DFT results

At the HSE06 level, ZrTi₆Ge₄ (space group R3̄m, #166) shows a calculated E_gap of 0.0 eV.
According to MS0, a (100)-oriented AgCuAl₂Se₄ surface (space group I4̄2m, #121) (film thickness 14.0 Å) has a calculated E_gap of 0.8 eV.
At the r²SCAN level, the (010) surface of Sn5HgSe6 (space group C2/m) (6.3 Å film) shows a calculated E_gap of 0.0 eV.
At the SCAN+rVV10 level, MgAlSbTe (space group Cm, #8) shows a calculated E_gap of 1.8 eV.
At the HSE06 level, UPO₄Cl (space group Cmcm, #63) (remark: doubtful) shows a calculated E_gap of 2.6 eV.
At the PBEsol level, a (010)-oriented LaGaSe₂ surface (space group Pmc2₁, #26) (film thickness 11.6 Å) shows a calculated E_gap of 0.3 eV.
At the r2SCAN+SOC level, ordered Cu₂CdSiTe₁.₅Se₂.₅ (space group Cm, #8) shows a calculated E_gap of 0.0 eV.
According to HSE06, a (0001)-oriented Y₄Ru₂Ag surface (space group R3̄m, #166) (film thickness 7.7 Å) has a calculated E_gap of 0.0 eV.
According to LDA, a (110)-oriented Ca₅Pd₄Ag surface (space group P4/mmm, #123) (film thickness 7.4 Å) has a calculated E_gap of 0.0 eV.
According to r2SCAN+SOC, a (0001)-oriented Ta₅Mo₂ surface (space group R3̄m, #166) (film thickness 19.5 Å) has a calculated E_gap of 0.0 eV.
At the HSE12s level, a (112̄0)-oriented SrMg₂P₂ surface (space group P3̄m1, #164) (film thickness 12.8 Å) shows a calculated E_gap of 2.3 eV.
According to HSE06, a film with its surfaces parallel to the (001) planes of Mg₂Pd₂Ga₃ (thickness ≈ 12 Å, indices referred to the ordered cell, Al substituted for the outermost Ga) has a calculated E_gap of 0.0 eV.
At the HSE06 level, BaPdO₃ (space group P6₃mc, #186) shows a calculated E_gap of 3.5 eV.
At the HSE12 level, La₆AgAuO₁₂ (space group C2/m, #12) shows a calculated E_gap of 3.0 eV.
According to r²SCAN, Pb₆S₅Te (space group P2/m, #10) has a calculated E_gap of 0.5 eV.
According to r²SCAN, a (100)-oriented HfCo₂Al₅ surface (space group I4/mmm, #139) (film thickness 9.8 Å) has a calculated E_gap of 0.0 eV.
According to LDA, ordered PbSn₃Se₃.₅S₀.₅ (space group Cm, #8) has a calculated E_gap of 0.4 eV.
At the PBEsol level, ordered YIn₀.₂Al₀.₈ (space group P4/mmm, #123) shows a calculated E_gap of 0.0 eV.
According to r2SCAN+SOC, a (001)-oriented ZrPtGe surface (space group Pnma, #62) (film thickness 15.3 Å) has a calculated E_gap of 0.0 eV.
According to r²SCAN, Sr₄Sb₂N (space group I4/mmm, #139) has a calculated E_gap of 0.0 eV.
At the HSE06 level, Zr₂Ti₃Ge₄ (space group P2₁/c, #14) shows a calculated E_gap of 0.0 eV.
According to HISS, Nb₂WMo₄ (space group Fmm2, #42) has a calculated E_gap of 0.0 eV.
At the HSE06 level, a (101)-oriented ordered Ba₀.₈Sr₀.₂Zn surface (space group P4/mmm, #123) (film thickness 11.6 Å) shows a calculated E_gap of 0.0 eV.
According to TASK, a (001)-oriented BaAuGa₂ surface (space group Cmcm, #63) (film thickness 14.4 Å) has a calculated E_gap of 0.0 eV.